DFT results

- C15b Laves phase Cu$_{4}$MgSn, Zn on the Sn site (ZnSn), 1 in 4: DFT (PBEsol) electronic density of states near the Fermi level (within about 0.4 eV) 0.332 states/eV per atom
- LaLi$_{3}$Nb$_{4}$O$_{12}$ (Im-3), Bi on the Nb site (BiNb), 1 in 8: BEEF-vdW (remark: doubtful: it includes the strain energy of another functional's geometry) energy of substitution 4.40 eV